Simulation summary

Within LC-ωPBE-D3(BJ)/SMD//B3LYP-D4 with no outer waters, the aqueous equilibrium [Au(H2O)2]⁺ + C2H2N3⁻ ⇌ [Au(C2H3N3)(OH)] + H2O (ligand, in any protonation state: 1,2,4-triazole) (remark: the same calculation in ωB97M-V/SMD missed its lab check; the method's mean absolute error on like measurements is 8.8 log units) is found to have a common logarithm of the equilibrium binding constant at 25 °C of 22.5.
the aqueous-phase ligand substitution [Ba(H2O)9]²⁺ + C4H4O6²⁻ → [Ba(C4H4O6)(H2O)7] + 2 H2O (ligand, in any protonation state: L-tartrate) was studied in ωB97M-V/SMD//B3LYP-D4 with 12 explicit outer waters (remark: this method missed its lab check; the method's mean absolute error on like measurements is 1.8 log units), where its common logarithm of the equilibrium binding constant at 25 °C equals 3.0 and its standard free energy of reaction (ΔG°_r, 25 °C) equals -17.2 kJ/mol.
Within ωB97M-V/C-PCM//B3LYP-D4 with no outer waters, the aqueous equilibrium [ZrF(H2O)7]³⁺ + F⁻ ⇌ [ZrF2(H2O)6]²⁺ + H2O (remark: the same calculation in ωB97M-V/SMD missed its lab check) is found to have a common logarithm of the equilibrium binding constant at 25 °C of 34.3.
Within ωB97M-V/C-PCM//B3LYP-D4 with no outer waters, the aqueous equilibrium [GaCl4]⁻ + Cl⁻ ⇌ [GaCl5]²⁻ (remark: the same calculation in ωB97M-V/SMD missed its lab check) is found to have a common logarithm of the equilibrium binding constant at 25 °C of -6.8.
Within ωB97M-V/SMD//B3LYP-D4 with 12 explicit outer waters plus a DLPNO-CCSD(T) correction found without them, the reaction [Zn(C2H8N2)(H2O)4]²⁺ + C2H8N2 ⇌ [Zn(C2H8N2)2(H2O)2]²⁺ + 2 H2O in aqueous solution (ligand, in any protonation state: ethylenediamine) (remark: the same calculation in ωB97M-V/SMD missed its lab check; the method's mean absolute error on like measurements is 2.3 log units; a structure keeps a stray imaginary mode) is found to have a common logarithm of the equilibrium binding constant at 25 °C of 8.2.
the aqueous equilibrium [Ga(H2O)6]³⁺ + P2O7⁴⁻ ⇌ [Ga(HP2O7)(OH)(H2O)3]⁻ + 2 H2O (ligand, in any protonation state: pyrophosphate) was studied in r²SCAN-D4/SMD//B3LYP-D4 with 12 explicit outer waters (remark: the same calculation in ωB97M-V/SMD missed its lab check; the method's mean absolute error on like measurements is 1.9 log units), where its common logarithm of the equilibrium binding constant at 25 °C equals 15.0.
the aqueous equilibrium [Zn(H2O)6]²⁺ + C2O4²⁻ ⇌ [Zn(C2O4)(H2O)4] + 2 H2O (ligand, in any protonation state: oxalate) was studied in ωB97M-V/SMD//B3LYP-D4 with 12 explicit outer waters plus a DLPNO-CCSD(T) correction found without them (remark: the same calculation in ωB97M-V/SMD missed its lab check; the method's mean absolute error on like measurements is 2.3 log units), where its common logarithm of the equilibrium binding constant at 25 °C equals 7.8.
Within ωB97M-V/C-PCM//B3LYP-D4 with no outer waters, the aqueous-phase ligand substitution [Ni(H2O)6]²⁺ + C3H5NO2S²⁻ → [Ni(C3H5NO2S)(H2O)3] + 3 H2O (ligand, in any protonation state: L-cysteinate) (remark: the same calculation in ωB97M-V/SMD missed its lab check) is found to have a common logarithm of the equilibrium binding constant at 25 °C of 31.6.
Within PBE0-D3(BJ)/SMD//B3LYP-D4 with no outer waters, [Ga(H2O)6]³⁺(aq) + H2PO2⁻(aq) ⇌ [Ga(H2PO2)(H2O)5]²⁺(aq) + H2O (ligand, in any protonation state: hypophosphite) (remark: the same calculation in ωB97M-V/SMD missed its lab check; the method's mean absolute error on like measurements is 8.8 log units) is found to have a common logarithm of the equilibrium binding constant at 25 °C of 13.2.
Within ωB97M-V/C-PCM//B3LYP-D4 with no outer waters, the aqueous-phase ligand substitution [Co(H2O)6]²⁺ + C3H2O4²⁻ → [Co(C3H2O4)(H2O)4] + 2 H2O (ligand, in any protonation state: malonate) (remark: the same calculation in ωB97M-V/SMD missed its lab check) is found to have a common logarithm of the equilibrium binding constant at 25 °C of 18.8.
Within PBE0-D3(BJ)/SMD//B3LYP-D4 with 12 explicit outer waters, the aqueous complexation reaction [Ce(H2O)8]³⁺ + HO2⁻ = [Ce(HO2)(H2O)6]²⁺ + 2 H2O (ligand, in any protonation state: peroxide) (remark: the same calculation in ωB97M-V/SMD missed its lab check; the method's mean absolute error on like measurements is 2.2 log units) is found to have a common logarithm of the equilibrium binding constant at 25 °C of 5.8.
[La(H2O)9]³⁺(aq) + C2H3O2⁻(aq) ⇌ [La(C2H3O2)(H2O)8]²⁺(aq) + H2O (ligand, in any protonation state: acetate) was studied in PBE0-D3(BJ)/SMD//B3LYP-D4 with no outer waters (remark: the same calculation in ωB97M-V/SMD missed its lab check; the method's mean absolute error on like measurements is 8.8 log units), where its common logarithm of the equilibrium binding constant at 25 °C equals 5.9.